DFT results

r2SCAN ΔSCF on r2SCAN+rVV10 geometries run on adsorbate-free W (110) facet, Si atom (in C6H17N3Si; bonded to 3 N, and to 2 W of the surface) of reacted SiH(NMe2)3 (split into C6H18N3Si (on W) and H (on W)), areal coverage of 0.88 per square nanometer (remark: its lab check passed, but had no case like this; other products may be lower) finished: Si 2p3/2 core-level binding energy relative to E_F (calibrated against one experimental peak) = 101.19 eV